compound	space group	method	net magnetization [μ_B/atom]
orthorhombic carbon subsulfide (C3S2)	Cmce	rev-vdW-DF2	0.0
tetragonal LuRu2P2	I4/mmm	DFT-r2SCAN	0.0
Fe2VAl	Fm-3m	DFT-PBE	0.0
orthorhombic KNaNiF5	Pmmm	r2SCAN+U	0.0
cubic SrAgH3	Pm-3m	DFT-r2SCAN	0.0
orthorhombic Tl5Nb2S4Br9	Immm	DFT-r2SCAN	0.0
orthorhombic NaYI2F2	Pmma	HSE06+D3	0.0
BaMn2N2	P21/c	DFT-r2SCAN	0.0
Rb2CrO4	C2/m	DFT-r2SCAN	0.0
tetragonal Li2AgGeO4	P4/nmm	DFT-r2SCAN	0.0
Mn2VF6	P-31m	DFT-r2SCAN	0.8
ThMn12-type YFe12	I4/mmm	DFT-PBE	2.0